DFT results

According to r²SCAN, Rb3Cu2HgF9 (#164) has a site moments (Cu) of 0.76 μB.
According to r2SCAN+rVV10, C17H17N3O (#4) has a volume of 8.8 Å³/atom.
At the r²SCAN level, Na2GeTeO6 (#163) shows an elastic constant (C11) of 245 GPa, an elastic constant (C12) of 103 GPa, an elastic constant (C13) of 30.8 GPa, an elastic constant (C33) of 117 GPa, an elastic constant (C44) of 29.3 GPa and an elastic constant (C15) of 8.3 GPa.
According to r2SCAN+U+rVV10, Cs2MnCl2F2 (#139) has a hole mass (in the ab plane) of 27 m_e and a hole mass (along c) of 28 m_e.